Simulation summary

I4/mcm Mo5Si3(100) on Fm-3m Cu(100), fit 3 by r²SCAN+rVV10 → W_sep 3.73 J m⁻², minimum atom–atom distance between film and substrate 2.29 Å, ΔΦ (film relative to the substrate) -0.107 eV
GaSb (110) (F-43m) deposited on KNdTe2 (10-11) (R-3m) by r²SCAN+rVV10 → W_sep 0.199 J m⁻², minimum atom–atom distance between film and substrate 2.80 Å, interfacial dipole 1.37 eV
CrSBr (001) (Pmmn) deposited on ZnGa2O4 (110) (Fd-3m) by r²SCAN+rVV10 → W_sep 0.280 J m⁻², minimum atom–atom distance between film and substrate 3.05 Å, interfacial dipole -0.358 eV
MgB4 (100) (Pnma) deposited on WSe2 (0001) (P6_3/mmc) by r²SCAN+rVV10 → W_sep 0.436 J m⁻², minimum atom–atom distance between film and substrate 2.96 Å
ZrO2 (001) (P4_2/nmc) deposited on NaMgAs (001) (P4/nmm) by r²SCAN+rVV10 → W_sep 0.357 J m⁻², minimum atom–atom distance between film and substrate 2.32 Å, interfacial dipole 0.643 eV
CsBr (110) (Pm-3m) deposited on MoTe2 (0001) (P6_3/mmc) by r²SCAN+rVV10 → W_sep 0.243 J m⁻², minimum atom–atom distance between film and substrate 3.76 Å, interfacial dipole -0.353 eV
CaI2 (0001) (P-3m1) deposited on GdNbO4 (22-1) (C2/c) by r²SCAN+rVV10 → W_sep 0.381 J m⁻², minimum atom–atom distance between film and substrate 2.21 Å, interfacial dipole -0.0867 eV
InGaAs2 (100) (P-4m2) [zincblende (110)] deposited on BaMg2Sb2 (0001) (P-3m1) by r²SCAN+rVV10 → W_sep 0.757 J m⁻², minimum atom–atom distance between film and substrate 2.56 Å, interfacial dipole 0.803 eV
TaNi3 (010) (Pmmn) deposited on PdGa (100) (P2_13), coincidence cell 2 by r²SCAN+rVV10 → W_sep 3.43 J m⁻², minimum atom–atom distance between film and substrate 2.27 Å, ΔΦ (film relative to the substrate) 0.170 eV
SrTiO3 (110) (Pm-3m) deposited on CuGaSe2 (110) (I-42d) by r²SCAN+rVV10 → W_sep 1.06 J m⁻², minimum atom–atom distance between film and substrate 1.89 Å, interfacial dipole -1.21 eV
P4/mmm TaRu(101) on I4/mcm Hf2Si(001), fit 2 by r²SCAN+rVV10 → W_sep 4.28 J m⁻², minimum atom–atom distance between film and substrate 2.60 Å, ΔΦ (film relative to the substrate) 0.277 eV
P4/nmm SrTiN2(001) on I41/amd TiO2(112) by r²SCAN+rVV10 → W_sep 0.948 J m⁻², minimum atom–atom distance between film and substrate 2.49 Å, interfacial dipole -2.46 eV
ZnTe (110) (F-43m) deposited on As2Se3 (010) (P2_1/c) by r²SCAN+rVV10 → W_sep 0.275 J m⁻², minimum atom–atom distance between film and substrate 2.78 Å, interfacial dipole 0.381 eV
ZrGe (010) (Pnma) deposited on Cu (100) (Fm-3m), coincidence cell 2 by r²SCAN+rVV10 → W_sep 2.62 J m⁻², minimum atom–atom distance between film and substrate 2.30 Å, ΔΦ (film relative to the substrate) -1.12 eV
Fd-3m Y2Ti2O7(110) on Cc Cu2GeS3(010) by r²SCAN+rVV10 → W_sep 0.892 J m⁻², minimum atom–atom distance between film and substrate 1.79 Å, interfacial dipole -1.06 eV
FeSe2 (101) (Pnnm) deposited on LaCuO2 (01-12) (R-3m) by r²SCAN+rVV10 → W_sep 0.537 J m⁻², minimum atom–atom distance between film and substrate 2.14 Å, interfacial dipole 0.719 eV
interface between Ta (110) and B-type pentoxide-type Ta2O5 (110) by r²SCAN+rVV10 (remark: this method failed a lab check: a work of adhesion's change between two substrates) → W_sep 2.00 J m⁻², adhesion energy Wad (capped at twice the metal's surface energy) 2.00 J m⁻², wetting angle 108 deg
YF3 (010) (Pnma) deposited on P (010) (Cmce) by r²SCAN+rVV10 → W_sep 0.268 J m⁻², minimum atom–atom distance between film and substrate 3.01 Å, interfacial dipole 0.0172 eV
Fm-3m LaBi(100) on Fm-3m LaSb(100) by r²SCAN+rVV10 → W_sep 1.31 J m⁻², minimum atom–atom distance between film and substrate 3.27 Å, ΔΦ (film relative to the substrate) -0.101 eV
P63/mmc AuSn(10-10) on P63/mmc Ru(10-10) by r²SCAN+rVV10 → W_sep 3.14 J m⁻², minimum atom–atom distance between film and substrate 2.69 Å, ΔΦ (film relative to the substrate) -0.547 eV
I-42d AgGaTe2(110) on R-3 Ba2BiSbO6(11-20) by r²SCAN+rVV10 → W_sep 0.472 J m⁻², minimum atom–atom distance between film and substrate 1.91 Å, interfacial dipole 1.19 eV
Hf (0001) (P6_3/mmc) deposited on CaS (100) (Fm-3m) by r²SCAN+rVV10 (remark: this method failed a lab check: work of separation) → W_sep 1.11 J m⁻²
MoP (0001) (P-6m2) deposited on Fe (110) (Im-3m), coincidence cell 2 by r²SCAN+rVV10 → W_sep 5.13 J m⁻², minimum atom–atom distance between film and substrate 2.42 Å, ΔΦ (film relative to the substrate) -0.802 eV
CdSe (100) (F-43m) deposited on BaTiO3 (100) (Amm2) by r²SCAN+rVV10 → W_sep 0.620 J m⁻², minimum atom–atom distance between film and substrate 2.25 Å, interfacial dipole 0.784 eV
ZnGeO3 (0001) (R-3) deposited on MgAl2Se4 (0001) (R-3m) by r²SCAN+rVV10 → W_sep 0.355 J m⁻², minimum atom–atom distance between film and substrate 2.83 Å, interfacial dipole 0.559 eV
Re (0001) (P6_3/mmc) deposited on Pr2O2Se (0001) (P-3m1) by r²SCAN+rVV10 (remark: this method failed a lab check: work of separation) → W_sep 1.38 J m⁻²
YH2 (110) (Fm-3m) deposited on ZrAl3 (001) (I4/mmm) by r²SCAN+rVV10 → W_sep 1.52 J m⁻², minimum atom–atom distance between film and substrate 2.18 Å, ΔΦ (film relative to the substrate) -2.50 eV
Ca (111) (Fm-3m) deposited on Al5C3N (0001) (P6_3/mmc) by r²SCAN+rVV10 (remark: this method failed a lab check: work of separation) → W_sep 0.694 J m⁻²
SrZrO3 (010) (Pnma) deposited on KZnF3 (100) (Pm-3m) by r²SCAN+rVV10 → W_sep 2.28 J m⁻², minimum atom–atom distance between film and substrate 1.93 Å, interfacial dipole -1.55 eV
I-42m Cu2CdSnS4(001) on P21/c La2Si2O7(001) by r²SCAN+rVV10 → W_sep 0.583 J m⁻², minimum atom–atom distance between film and substrate 2.00 Å, interfacial dipole 0.451 eV
Zr2N2S (0001) (P6_3/mmc) deposited on Te (10-10) (P3_121) by r²SCAN+rVV10 → W_sep 0.362 J m⁻², minimum atom–atom distance between film and substrate 3.00 Å, interfacial dipole 0.327 eV
Bi2O2Te (101) (I4/mmm) deposited on La2O3 (01-11) (P-3m1) by r²SCAN+rVV10 → W_sep 0.916 J m⁻², minimum atom–atom distance between film and substrate 2.14 Å, interfacial dipole 0.588 eV